According to LDA, a parallel bilayer of BN in Ab Ab stacking (atomic planes listed from the bottom, A/B/C for anions and a/b/c for cations) (remark: not checked against measurements) has an energy relative to Ab Bc stacking of 26.43 meV per unit cell and an interlayer distance between facing atomic planes of 3.581 Å.